Simulation summary

- ferroelectric o-phase (Pca21) Hf0.5Zr0.5O2 (001) layer between two grounded Mo (110) contacts, 8 cation planes thick, ordered alloy, bcc Mo strained to fit the film, abrupt single-domain model, polarization counted from cubic fluorite, with W in place of all the outermost cations and 1 O added for each outermost cation at its top interface, at the top electrode: spin-polarized r²SCAN+rVV10 on geometries relaxed without spin (remark: the same calculation in r2SCAN+rVV10 missed its lab check; includes any change in the interface's bonding) change in electron Schottky barrier height on polarization reversal (P away from minus toward the electrode) 0.82 eV
- zinc-blende InP, In monovacancy, charge 0, spin 1/2, about Cs symmetry, nucleus: In with 4 P at 2.56 to 2.57 Å, 4.36 Å from the atom with the most spin, mean of 2 alike: PBEsol on HSE06 geometries (remark: a lower, rearranged state exists; the state is in doubt) spin density integrated over the atom's Voronoi cell 0.021 electrons
- the gas-phase protolysis SiH2I2 + CH3OH → SiH2IOCH3 + HI: ωB97X-D3(BJ) length of the newly formed Si–O bond in the first product 1.63 Å, MBO of the newly formed Si–O bond in product 1 1.20, Si Hirshfeld charge (first product) 0.36 e, new H–I bond length in the second product 1.61 Å, BO_Mayer(H–I) of the new bond in product 2 0.99
- Al at the Mo(001)/TiN(001) coincidence interface, solute replacing the most open Mo atom, one per 0.79 nm², 8:9 surface-cell coincidence, 45° rotation, strain on TiN -0.7% and -0.7%: r²SCAN (remark: not checked against measurements; an idealized interface, with no sites tried inside the TiN) segregation energy relative to a substitutional site in bulk Mo (negative = favorable segregation) 0.66 eV
- SiO2 on Ge(001), O atom (bonded to 2 Si at 1.61 to 1.63 Å with an angle of 131°; 1.1 Å into the amorphous SiO2 from the interface) in a stack: HSE06 ΔSCF (remark: atoms' shifts narrowly missed their lab check; one small model of the interface) EB − ⟨EB⟩ for O 1s (average taken inside the amorphous SiO2) -0.53 eV
- otherwise H-passivated Si(001)-(2×1) surface, band of the antisymmetric deformation of GeH3 bonded to Ge (2 modes per cell) at the reacting site after the step GeH4(g) → GeH3* + H* (at the two atoms of one dimer (bare Si and bare Ge)), slab model with a cell area of 2.4 nm²: GGA-PBEsol (remark: the product may have lower forms) intensity-weighted average harmonic wavenumber 842 cm⁻¹
- a-In–Ga–Zn–O with cation ratio In:Ga:Zn = 1:4:1, O atom (neighbours Ga at 1.83 Å (which has 4 O), Zn at 1.95 Å (4 O), Ga at 1.96 Å (3 O); 2.96 Å from the defect) at an O vacancy holding one H (charge -1; as H on metal; the missing O was bonded to 1 In and 2 Ga; nearest metals Ga at 1.5 Å, In at 1.6 Å, Ga at 2.3 Å, Ga at 3.3 Å and Zn at 3.6 Å): r²SCAN (remark: not checked against measurements; a learned potential made the glass; metals trap two of the electrons, and in HSE06 such forms are almost never as stable as charge +1; without the cell's charged background, about 0.2 eV higher per unit of positive charge; with the core hole its sign may differ) initial-state O 1s core-level shift (CLS) from the mean O binding energy in the defect-free film 0.41 eV, initial-state chemical shift of the O 1s XPS binding energy from the same atom's defect-free value -0.34 eV
- bare a-InGaZnO4 surface, C atom (bonded to O and Co; C-O 1.16 Å, C-Co 1.72 Å) of intact adsorbed dicobalt hexacarbonyl tert-butylacetylene, coverage = 0.86/nm2: HSE06 ΔSCF on r²SCAN+rVV10 geometries (remark: not checked against measurements; one small patch, and a learned potential made the glass; less sure, as electrons probably drifted into a level that the hole pulls down) core-level C 1s binding-energy shift (relative to C bonded to O and Co in gaseous CCTBA) -0.02 eV
- removal of one hydrogen atom from an isolated WH2F2 molecule to leave WHF2: r²SCAN-D4//ωB97X-D3(BJ) (remark: not checked against measurements; a ground state's spin is unsure) D_0 3.00 eV
- amorphous Si3N4 with 4.3×10¹⁴ cm⁻² NH2 and 4.3×10¹⁴ cm⁻² NH, reaction N-H* + Si2H6 → N-SiH3* + SiH4, 1.16 nm² periodic slab model: rev-vdW-DF2//r²SCAN+rVV10 (remark: r2SCAN+rVV10 missed its lab check on barriers; a lower path may exist; its edge-sharing tetrahedra may be unusually reactive; one patch of a glass that a learned potential made; the slab has a lower form) activation energy from the adsorbed state 1.33 eV, saddle-point energy relative to the isolated reactants 0.87 eV
- Ru(0001) (clean surface), reaction HfI4 → HfI3* + I* at a full inhibitor layer of butanal (bound by butanal → C4H7O* + ½ H2; 3.8 per nm²), 1.57 nm² periodic slab model: optB88-vdW//r²SCAN+rVV10 (remark: not checked against measurements; the inhibitors move aside, over an unknown barrier; the top may be a constrained point on the way into the layer) saddle-point energy relative to the isolated reactants -0.56 eV, ETS(inhibited) − ETS(uninhibited), each at its best site 4.08 eV
- gas-phase reaction ReCp(CO)2(OH2) → ReCp(CO)(OH2) + CO: a collision-limit estimate on CCSD(T)//PBE0-D3(BJ) (remark: not checked against measurements) log10 of an upper bound on the high-pressure rate constant in s⁻¹ at 200 °C -8.3, log10 of an upper bound on the high-pressure rate constant in s⁻¹ at 300 °C -3.6, log10 of an upper bound on the high-pressure rate constant in s⁻¹ at 400 °C -0.3
- Mo(110) with a terrace F density of 0.9 per nm², etch step *MoO + *F → MoOF(g) (the Mo is an adatom, and takes F from the terrace), in-plane supercell area: 1.12 nm2: r²SCAN+rVV10 (remark: the open-shell product is less sure) zero-point correction to the reaction energy to the separated products -0.04 eV
- the reaction Zn(iPr-amd)* → Zn* + iPr-amd* on Cu(111), iPr-amd: N,N'-diisopropylacetamidinate: harmonic transition-state theory on r²SCAN+rVV10//rev-vdW-DF2 (remark: the same calculation in rev-vdW-DF2 missed its lab check on barriers; the saddle has no imaginary mode on a rigid slab) log10(kf/s⁻¹) at 200 °C 5.4, log10(kf/s⁻¹) at 300 °C 6.3, log10(kf/s⁻¹) at 400 °C 7.0, log10 of the reverse reaction rate per site in s⁻¹ at unit coverages and 300 °C 11.2
- [Hg(C2H7NO)(H2O)3]2+ in water, roughly trigonal bipyramidal, singlet, ligand bound by 1 alcohol OH and 1 amine N, protonated at coordinated alcohol O; ligand, in any protonation state: ethanolamine: B3LYP-D4/C-PCM with 12 explicit outer waters avg. d(Hg–N_amine) 2.138 Å, mean bond length from Hg to the ligand's alcohol OH 2.788 Å, average Hg–OH₂ bond length 2.423 Å, number of solute–H···OH₂ hydrogen bonds to the outer waters 9, number of H-bonds accepted from outer-shell waters 3
- cubic Y2O3, oxygen–yttrium divacancy, ground-state configuration in each charge state: r²SCAN (remark: not checked against measurements) relaxation volume (charge state -2, electron reservoir at the VBM) 9.6 Å^3, defect relaxation volume in charge state -2 at EF = E_CBM 0.9 Å^3
- gas-phase reaction IrCl(CO)3 → IrCl(CO)2 + CO: r²SCAN+rVV10//PBE0-D3(BJ) (remark: not checked against measurements) ΔH_rxn at 298 K 149.9 kJ mol⁻¹
- CH3C on W(110), periodic surface cell of 1.14 square nanometres: rev-vdW-DF2 (remark: the surface itself rearranges; a forced packing, past saturation) mean reaction energy per adsorbate for forming the adlayer from CH4(g) and H2(g), at 14.1 nm⁻² 2.66 eV
- a-SiO2 (4.1 OH/nm²), surface O atom (bonded to Si, and to Hf of the adsorbate; 0.5 Å below the adsorbate-free surface's top heavy atom; one of 2 alike) beside the adsorbed product of the step O-H* + O-HfCl3* → (O)2HfCl2* + HCl (earlier: HfCl4 binds at O-H and loses Cl as HCl), coverage = 0.69/nm2: HSE06 ΔSCF on r²SCAN+rVV10 geometries (remark: its lab check passed, but had no case like this; one small patch, and a learned potential made the glass; the surface is metastable, as it has a lower form; the product may have lower forms) O 1s binding energy (referenced to the vacuum level of the adsorbate-free surface, calibrated to one measured line) 537.58 eV, O 1s binding energy shift relative to the substrate peak -0.59 eV
- aqueous Si-O scission with HF2⁻ as the etching species (Si(OH)F2-OSiH3 cluster for SiO2), explicit solvation by 2 further H2O, 1 mol dm⁻³ etchant, by an associative mechanism: DLPNO-CCSD(T)/CBS//B3LYP-D4 plus ωB97M-V/SMD solvation (remark: this method missed its lab check) complexation free energy at 25 °C (reactant complex minus separated reactants) 13.1 kJ mol⁻¹, Gibbs free energy of the first transition state (Si-F bond formation) relative to the separated reactants at 25 °C 21.6 kJ mol⁻¹, ΔG(INT1, adduct) at 25 °C relative to separated reactants -4.4 kJ mol⁻¹, G(TS2) − G(separated reactants) at 25 °C (TS2: Si–F formation + 3 H transfers) 40.5 kJ mol⁻¹, G_rel of intermediate 2 (adduct, 25 °C, reference: reactants at infinite separation) -19.7 kJ mol⁻¹, relative free energy of TS3 (3 H transfers, 25 °C, isolated reactants = 0) 27.6 kJ mol⁻¹
- gaseous NiO2, name: nickel dioxide: r²SCAN-D4//ωB97X-D3(BJ) (remark: not checked against measurements; a ground state's spin is unsure) vertical IP 10.96 eV, E(neutral) − E(anion) with both at the neutral equilibrium geometry 3.35 eV, adiabatic electron affinity (AEA) 3.50 eV
- a-In–Ga–Zn–O with cation ratio In:Ga:Zn = 3:1:1, O atom (bonded to 2 In and 1 Ga; 2.76 Å from the defect) at an O vacancy holding two H (charge 0; as two H on metals; the missing O was bonded to 3 In and 1 Ga; nearest metals Ga at 1.8 Å, In at 2.3 Å, In at 2.7 Å, In at 2.7 Å and In at 3.4 Å): LAK on r²SCAN geometries (remark: such values missed their lab check; a learned potential made the glass) nuclear quadrupole coupling constant C_Q of ¹⁷O 6.19 MHz
- amorphous In-Ga-Zn oxide (In:Ga:Zn = 2:1:1), O atom (bonded to 3 In; 3.33 Å from the defect) at interstitial H (charge -1; as H on metal; nearest metals Ga at 1.5 Å, In at 2.3 Å, In at 2.9 Å, In at 3.1 Å and In at 3.3 Å): HSE06 on r²SCAN geometries (remark: such values missed their lab check; a learned potential made the glass; usually not the lowest form at this charge; includes a lasting rearrangement of the glass) nuclear quadrupole coupling constant C_Q of ¹⁷O 3.97 MHz
- single gas-phase pair of neutral S and K atoms, lowest state found, E(AB) − E(A) − E(B): scalar-relativistic Hartree-Fock (remark: not checked against measurements) E_int at R = 1 Å 88.15 eV, E_int at R = 1.1 Å 57.36 eV, E_int at R = 1.2 Å 38.13 eV, E_int at R = 1.3 Å 26.10 eV, E_int at R = 1.4 Å 18.51 eV, E_int at R = 1.5 Å 13.61 eV
- SiF2(a) → SiF(a) + F(a) on the (110) face of CsCl-prototype RuSi terminated by both Ru and Si: r²SCAN+rVV10//rev-vdW-DF2 (remark: the same calculation in rev-vdW-DF2 missed its lab check; no saddle, and the path may rise further) barrier along the proposed path, relative to the adsorbed reactant 0.95 eV, peak energy of the proposed reaction pathway with respect to the gaseous reactant -1.79 eV
- SiO2 on the polar faces of 4H-SiC (model 4), Si atom (bonded to 4 C at 1.78 to 1.92 Å; 1.8 Å from the defect's centre; 1.4 Å into the 4H-SiC from the interface at the C face (000-1) of 4H-SiC) at a C dangling bond (backed by three Si) (charge -1; 0.9 Å into the 4H-SiC from the interface at the C face (000-1) of 4H-SiC) in a stack: HSE (remark: one small model of the interface) q_Si (IAO, ground state) 1.05 e
- CpTiCl3* + AlI2* → CpTiCl2* + AlClI2* on the Al-terminated Al3Ti(110) surface: r²SCAN+rVV10//rev-vdW-DF2 (remark: this method puts whole depositions too far uphill; may include the slab's own magnetism) reaction energy relative to isolated adsorbed species, without coadsorbate interactions -0.99 eV
- Pmn21-HfO2 (polar orthorhombic) as a freestanding (011) slab 5 cation layers thick, indexed on a 3.4 × 5.1 × 3.8 Å cell, with 1 × (OH⁻ added on the positive face and H⁺ added on the negative face) per 43 Å² cell, faces named by its polarization as cut: one-shot HSE06 on r²SCAN+rVV10 orbitals and geometries (remark: not checked against measurements; the film left that phase as it relaxed, and what it became depends on the search; rough, as the bare film leaves this phase) reaction energy relative to the bare film per pair of charges added to the surfaces, with uptake of H2O (negative if favorable) 0.508 eV
- clean Si(001)-(2×1) capped with a single atomic layer of As, reaction GaCl(g) → GaCl* (adsorption of a growth species), 2.36 nm² simulation cell: RPBE//r²SCAN+rVV10 (remark: not checked against measurements) E_ads (negative for exothermic adsorption) 0.11 eV
- polar dissociation of an isolated GaCl3(PH3) molecule to GaCl2(PH3)⁺ and Cl⁻ by electron impact: B2GP-PLYP-D3(BJ)//ωB97X-D3(BJ) (remark: not checked against measurements) thermochemical onset at 0 K 7.50 eV
- the reaction O2* → 2 O* on Si-terminated tetragonal MoSi2(112) precovered with 12.1 O per nm², 1.24 nm² cell: harmonic transition-state theory on optB88-vdW//rev-vdW-DF2 (remark: the same calculation in rev-vdW-DF2 missed its lab check on clean surfaces' barriers; the surface itself rearranges; it may split as it lands; the layer has a lower arrangement that the search missed; the layer rearranges into a higher form than its reference, and a lower one may exist; may include a further rebuilding of the surface; the path may rise further; only an estimate, as no saddle converged) log10(kf/s⁻¹) at 200 °C 3.7, log10(kf/s⁻¹) at 300 °C 5.3, log10(kf/s⁻¹) at 400 °C 6.5
- aqueous Si-Ge scission with HF2⁻ as the etching species (Si(GeH3)(OH)2-GeH3 cluster for SiGe), no further explicit waters, etchant at 1 mol/L, associative path: PBE0-D3(BJ)/SMD//B3LYP-D4 (remark: this method missed its lab check; with so few waters the separated reactants lie too high, so the etchant seems too reactive; ωB97M-V's barriers for Ge and SiGe are far above those from measured etch rates) largest free energy barrier at 25 °C measured from the reactants or any preceding minimum 45.1 kJ mol⁻¹, log10(k_Eyring/s⁻¹) per bond at 25 °C with 1 mol/L etchant 4.9